Within revPBE0, Cu2CdSnTe4 (space group I-42m) is found to have a theoretical band gap Eg of 1.3 eV.
hexagonal AlGaZr6 (space group P-6m2, no. 187) was studied in v2-sregTM, where its DOS within ~0.2 eV of EF equals 0.845 states/eV per atom.
Mg2LuSbO6 (space group C2/m) was studied in r2SCAN (remark: doubtful), where its harmonic mean of the directional hole effective masses equals 2.283 m_e.
YGaSnSi (space group P4/mmm) was studied in r2SCAN+D3(BJ)-ATM, where its DOS within ~0.2 eV of EF equals 0.361 states/eV per atom.
trigonal LiRbGeF6 (space group P312, no. 149) was studied in BLYP, where its electron effective mass equals 0.87 m_e.
triclinic PdNiCo2Fe (space group P1, no. 1) was studied in r2SCAN, where its DOS within ~0.4 eV of EF equals 0.861 states/eV per atom, its degree of spin polarisation around EF equals -70.30 % and its maximum site-projected spin moment equals 2.917 μ_B.
Within r2SCAN, orthorhombic Al2SiO5 (space group Pnnm, no. 58) (sheared by +3.6% between the [100] and [001] axes) is found to have a harmonic mean of the directional hole effective masses of 3.257 m_e, a ΔE vs. the undeformed cell of 3.663 meV/atom and a stress in shear of 3.055 GPa.
Ag2CdSiS2Se2 (space group C2) was studied in r2SCAN, where its harmonic mean of the directional hole effective masses equals 1.019 m_e and its median optical transition energy equals 5.481 eV.
CuPbMg2O4 (space group Pmm2) was studied in r2SCAN+rVV10, where its maximum site-projected spin moment equals 0.623 μ_B.
tetragonal MnTbSb2 (space group P4/nmm, no. 129) (under biaxial strain of -1.2% in the (001) plane) was studied in r2SCAN, where its atomic volume equals 24 Å³/atom.
monoclinic Mg2Ba2Sb3 (space group C2/m, no. 12) (uniaxially strained by +1% along [001]) was studied in PET-OMat-S (machine-learned potential), where its ΔE vs. the undeformed cell equals 0.565 meV/atom and its uniaxial normal stress (compression negative) equals 0.519 GPa.
Within rev-vdW-DF2, W2HfS5Te (space group Cm) is found to have a formation enthalpy of -0.9 eV atom⁻¹.